Simulation summary

Formula	Space group	Case	Functional	Formation energy [eV per atom]	measured
NaO6RbTa2	Amm2	non-spin-polarized	r²SCAN	-2.85	-
AuNaS	Cmcm	-	HSE	-0.72	-
O6PdSr2Ti	P-62c	-	r²SCAN	-2.54	-
Na3Sc(BO3)2	P-1	-	r²SCAN	-2.67	-
InAsO4 (indium orthoarsenate)	Cmcm	non-spin-polarized	r²SCAN	-1.59	InAsO4 (phase not stated): formation enthalpy -233.8 kcal/mol (298 K)
KP (potassium monophosphide)	P212121	-	r²SCAN+rVV10	-0.56	-
BaMg2(PO4)2	P21/c	-	r²SCAN	-2.94	-
MgAl2S4	I-4	-	r²SCAN+rVV10	-1.39	-
Na3HoCl6	R3	-	r²SCAN	-2.33	-
Ga2Ge2Na	P-3m1	-	GGA-PBE	-0.05	-
HfOs2Ta	Fm-3m	-	r²SCAN	-0.50	-
LuN2Sc	P4/mmm	-	HSE	-1.92	-
Al2CoCu	Cmme	-	r²SCAN	-0.35	-
I2LiTl	P63/mmc	-	r²SCAN+rVV10	-1.01	-
La6Ge2I5Br2	C2/m	-	r²SCAN+rVV10	-1.61	-
AsMgPd	Pnma	-	r²SCAN	-0.57	-
La2Si2O7 (lanthanum pyrosilicate)	C2/m	-	r²SCAN	-3.43	-
Hg3Sb2O2F8	P-1	-	r²SCAN+rVV10	-1.91	-
AsK2Pd	Cmcm	-	r²SCAN+rVV10	-0.48	-
Pt2ZnAl3	Pn-3m	-	r²SCAN+rVV10	-0.78	-
CuI (copper monoiodide)	R-3m	-	r²SCAN+D4	-0.12	CuI (F-43m): formation enthalpy -67.9 kJ/mol (298.15 K)
GaHfZr	P63/mmc	-	GGA-PBEsol	-0.42	-
As4CaCu4Sr	P4mm	-	r²SCAN	-0.59	-
F6LuNa3	R3	-	r²SCAN+rVV10	-3.54	-